DFT results

compound	symmetry	system	method	lowest optical phonon at the zone centre (negative if imaginary) [cm⁻¹]	mean lattice thermal conductivity at 300 K [W/(m K)]	mean lattice thermal conductivity at 300 K with a single isotope of each element [W/(m K)]
orthorhombic MgZn3O4	Cmmm	-2.4% uniaxial strain along [100]	PBEsol	136.8	9.172	9.276